[PBE] RuIrCuAg (space group P4mm): calculated band gap = 0.00 eV
[LDA] KYSe₂ (space group R3̄m): calculated band gap = 1.63 eV
[PBEsol+D3(BJ)] 3C-SiC (space group F4̄3m), -3.6% (001) biaxial strain: calculated band gap = 0.87 eV; vs expt.: unstrained SiC (3C, F-43m): band gap 2.4 eV (indirect, low temperature)
[LDA] antifluorite Li2Se (space group Fm-3m): calculated band gap = 2.75 eV